DFT results

| Compound | Symmetry | Case | Functional | Remark | Result | measured |
|---|---|---|---|---|---|---|
| K$_{2}$Sb$_{2}$STe$_{3}$ | P1 | - | PET-OMat-S (machine-learned potential) | - | V/N 39.7 Å³/atom | - |
| BaGaAl | P3m1 | neutral Al vacancy, 54-atom cell | r2SCAN+SOC | - | density of states within about 0.4 eV of the Fermi energy 0.581 states/eV per atom | - |
| La2YIn3S6 | C2/m | - | HSE06 | - | calculated band gap E$_{g}$ 1.96 eV | - |
| (11$\bar{2}$0) NiIr$_{2}$Ru$_{3}$ surface | P3m1 | 6.7 Å thick | r2SCAN | - | density of states within about 0.2 eV of the Fermi energy 1.421 states/eV per atom | - |
| GeSSe | P2$_{1}$/c | 2D sheet, layer count 2 | HSE06+D3 | - | IP 6.69 eV | - |
| D019 InNi$_{3}$ | - | Pt atom occupying an In lattice site, substituted fraction x = 1/6 | PBEsol | doubtful | total spin magnetic moment of the cell 3.255 μB | - |
| MnTe2S6 | C2/m | sheet, 2 layers | r2SCAN | - | CBM depth below vacuum 5.61 eV | - |
| pyrochlore Sn$_{2}$Gd$_{2}$O$_{7}$ | - | C atom occupying an O lattice site (next to 4 Gd), substituted fraction x = 1/28 | r2SCAN | - | ΔE$_{sub}$ 10.00 eV | - |
| Cd$_{2}$Ba$_{4}$AsP$_{3}$ | Cm | - | r2SCAN | - | V/N 31.4 Å³/atom | - |
| Cd$_{4}$MgS$_{3}$Se$_{2}$ | P1 | neutral Se-site vacancy (next to 3 Cd and 1 Mg), 30-atom simulation cell | r2SCAN | - | average outward movement of the atoms coordinating the defect site -0.322 Å; maximum host-atom displacement 0.660 Å | - |
| CuInO3 | R3m | (11-20) surface, 10.2 Å film | r2SCAN+D4 | doubtful: the cells may differ in a second way, such as a distortion that only some of them made, so their differences needn't come from the stated change | CBM depth below vacuum 5.72 eV | - |
| delta-AlLiO$_{2}$ | - | - | HSE06 | - | lattice constant a 3.861 Å; c 8.314 Å; theoretical density 3.532 g cm⁻³; mean NN distance 1.892 Å; closest atom–atom distance 1.876 Å | a = 3.887, c = 8.3 Å (δ), density 3.51 g/cm³ (δ) |
| MoO$_{2}$Cl$_{2}$ | Cc | 2D sheet, 1-layer-thick film | r2SCAN+rVV10 | - | energy of cleavage 0.18 J/m2 | - |
| CdZn₂STeSe | Cm | - | rVV10 | doubtful: it includes the strain energy of another functional's geometry | ΔE$_{mix}$ vs. P3m1 CdZn$_{2}$STe$_{2}$ and P3m1 CdZn$_{2}$SSe$_{2}$ 5.590 meV per atom | - |
| ScInGaCrO6 | R3 | - | B3PW91 | - | maximum atom-resolved spin moment 2.859 μB; ΔE$_{mix}$ vs. R3 ScIn$_{2}$CrO$_{6}$ and R3 ScGa$_{2}$CrO$_{6}$ 4.046 meV per atom | - |
| inverse Heusler Fe2CoSi | F-43m | (110) surface, 5.9 Å film | PBEsol | - | surface energy 2.58 J/m2 | - |